intermediate along the protonolysis pathway W(NH2)2Cl4(g) + NH3(g) → W(NH2)3Cl3(g) + HCl(g), singlet electronic state, H still bonded to N and W newly bonded to N, no other reacting bonds present; ωB97X-D3(BJ); W–Cl distance (bond broken in the reaction): 3.90 Å; Mayer bond order of the W–Cl bond broken in the reaction: 0.07; H–N distance (bond broken in the reaction): 1.04 Å; Mayer bond order of the H–N bond broken in the reaction: 0.87; r_W–N (bond formed during the reaction): 2.23 Å; Mayer bond order for the tungsten–nitrogen bond established in the course of the reaction: 0.60
the gas-phase ligand exchange WO2Cl2 + SiF4 → WO2ClF + SiClF3; ωB97X-D3(BJ); W–Cl interatomic distance for the bond that reacts in the first reactant: 2.25 Å; Mayer bond order of the first reactant's reacting tungsten–chlorine bond: 1.09; Hirshfeld atomic charge on tungsten in reactant 1: 0.78 e; length of the silicon–fluorine bond that reacts in the second reactant: 1.57 Å; Mayer bond order of the second reactant's reacting silicon–fluorine bond: 1.20; Si Hirshfeld charge (reactant 2): 0.69 e
protolytic elimination of HCl from WH3Cl2 + H2 to form WH4Cl in the gas phase; ωB97X-D3(BJ); W–Cl interatomic distance for the bond that reacts in the first reactant: 2.24 Å; Mayer bond order of the first reactant's reacting tungsten–chlorine bond: 1.19; Hirshfeld atomic charge on tungsten in reactant 1: 0.41 e; second-reactant H-H bond length for the bond that reacts: 0.76 Å; MBO(H–H) for the reacting bond in the second reactant: 1.00
the transition state of the gas-phase protolysis WCl6 + (CH3)3CNH2 → W((CH3)3CNH)Cl5 + HCl, singlet path; ωB97X-D3(BJ); W···Cl separation in the bond undergoing cleavage: 3.52 Å; Mayer bond index of the breaking W···Cl bond: 0.28; H···N separation in the bond undergoing cleavage: 1.10 Å; Mayer bond index of the breaking H···N bond: 0.70; bond-forming W···N distance: 2.17 Å; Mayer bond order between the bond-forming W and N atoms: 0.68
WO2Cl2 + In(CH3)3 → WO2(CH3)Cl + In(CH3)2Cl ligand-exchange transition state in the gas phase, on the singlet potential energy surface; ωB97X-D3(BJ); W···Cl separation in the bond undergoing cleavage: 2.26 Å; Mayer bond index of the breaking W···Cl bond: 1.13; In···C separation in the bond undergoing cleavage: 2.20 Å; Mayer bond index of the breaking In···C bond: 0.87; bond-forming W···C distance: 3.12 Å; Mayer bond order between the bond-forming W and C atoms: 0.19
WH2Cl3 + SiH4 → WH3Cl2 + SiH3Cl ligand-exchange transition state in the gas phase, S = 1/2 pathway; ωB97X-D3(BJ); W···Cl separation in the bond undergoing cleavage: 2.51 Å; Mayer bond index of the breaking W···Cl bond: 0.50; Si···H separation in the bond undergoing cleavage: 1.87 Å; Mayer bond index of the breaking Si···H bond: 0.26; bond-forming W···H distance: 1.74 Å; Mayer bond order between the bond-forming W and H atoms: 0.62
the transition state of the gas-phase silylation WO2Cl2 + SiH2Cl2 → WO2(SiHCl2)Cl + HCl, singlet path; ωB97X-D3(BJ); W···Cl separation in the bond undergoing cleavage: 2.59 Å; Mayer bond index of the breaking W···Cl bond: 0.50; H···Si separation in the bond undergoing cleavage: 1.99 Å; Mayer bond index of the breaking H···Si bond: 0.20; bond-forming W···Si distance: 2.67 Å; Mayer bond order between the bond-forming W and Si atoms: 0.64